Formula; Symmetry; System; Theory; Remark; ¹⁴N isotropic hyperfine coupling constant [MHz]; Dipolar hyperfine coupling T of ¹⁴N (A∥ = A_iso + 2T) [MHz]; ¹⁴N NQCC [MHz]; net unpaired spin inside the atomic Voronoi polyhedron [electrons]
wurtzite AlN; P63mc; Ge on Al's site next to Si on Al's site, charge +1, spin 1/2, about Cs symmetry, nucleus: N with 3 Al at 1.87 to 1.91 Å and 1 Ge at 1.96 Å, 1.96 Å from the atom with the most spin; DD-PBE0 on HSE06 geometries; this charge is never the stable one; 61.0; 6.65; 1.51; 0.143